Computed values

Task: estimate the r²SCAN result for Sc4BiTe3 (scandium bismuth telluride) [I4/mmm].
Answer: density of states within about 0.4 eV of the Fermi level 0.718 states/eV per atom